compound; space group; functional; result
Ag₆ZnGa₈ intermetallic; R-3, #148; DFT (r2SCAN); "Ag-4d N(E_F) per eV per Ag atom 0.049; Zn-3d N(E_F) per eV per Zn atom 0.003; Ga-4s N(E_F) per eV per Ga atom 0.10; Ga-4p N(E_F) per eV per Ga atom 0.28"
yttrium iridium hydride (YIrH₅); Immm, #71; DFT (r2SCAN); V/N 9 Å³ per atom
Sr5Al2Si2N8; Pbcn; DFT (r2SCAN); "electric field gradient (EFG) V_zz at aluminum nuclei 2.50 ×10²¹ V/m²; η_Q(Al) 0.56; modulus of the aluminum nuclear quadrupole coupling e²Qq/h 8.88 MHz; highest-frequency Al NQR line 2.52 MHz; electric field gradient (EFG) V_zz at silicon nuclei -3.83 ×10²¹ V/m²; η_Q(Si) 0.87"
Sc₃Co₂ intermetallic; C2/m, #12; DFT (r2SCAN); calculated energy gap 0.0 eV